## amorphous InGaZnO_x (In/Ga/Zn molar ratio 5/1/3), O atom (bonded to 1 In, 1 Ga and 1 Zn; to 2 In, 1 Ga and 1 Zn without the defect; 3.50 Å from the defect) at interstitial H (charge -1; as a hydroxyl; nearest metals Zn at 2.5 Å, Zn at 2.8 Å, In at 2.8 Å, In at 2.8 Å and Zn at 2.8 Å)
r2SCAN meta-GGA results
remark: such values missed their lab check; a learned potential made the glass; it may ionize in a larger cell; metals trap two of the electrons, and in HSE06 such forms are almost never as stable as charge +1; includes a lasting rearrangement of the glass
¹⁷O QCC (C_Q): 3.01 MHz
quadrupolar asymmetry parameter η_Q: 0.68